First-principles data

Formula  Symmetry  Case  Method  Remark  Result
InGaZnO4  P2/m  Sn on In's site next to a vacancy of O, with its cations ordered, on the In site with 6 O neighbours at a mean 2.19 Å and the O site with 1 Ga + 3 In neighbours at a mean 2.15 Å, net spin 0 μB at charge +3 and 1 μB at charge +2, in a metastable form at charge +2  r²SCAN  one charge is never the lowest (negative U); the pair isn't bound at some charges; one vibration describes it poorly; such values missed their lab check  Huang–Rhys factor in charge state +3, starting from the geometry of charge state +2 38; effective phonon energy ħΩ in charge state +3, along the +3/+2 configuration coordinate 19 meV; effective phonon energy ħΩ in charge state +2, along the +3/+2 configuration coordinate 17 meV; PL FWHM (0 K, hole capture, initial charge +2) 0.35 eV
amorphous In-Ga-Zn oxide (In:Ga:Zn = 1:3:2)  -  Ga atom (bonded to 4 O; 3.58 Å from the defect) at an O vacancy holding one H (charge -1; as H on metal; the missing O was bonded to 2 In and 1 Ga; nearest metals In at 1.4 Å, In at 1.8 Å, Ga at 2.3 Å, Zn at 3.4 Å and Zn at 3.4 Å)  r²SCAN  not checked against measurements; a learned potential made the glass; metals trap two of the electrons, and in HSE06 such forms are almost never as stable as charge +1; without the cell's charged background, about 0.2 eV higher per unit of positive charge; with the core hole its sign may differ  initial-state ΔBE(Ga 1s) vs. the Ga mean in the defect-free film 0.14 eV; initial-state chemical shift of the Ga 1s XPS binding energy from the same atom's defect-free value 0.19 eV